First-principles data

r2SCAN predicts that RbYbF3 [Pm-3m] has a heat of formation of -3.56 eV atom⁻¹.
r2SCAN predicts that MgYCsTe3 [Cmcm] has a heat of formation of -1.48 eV atom⁻¹.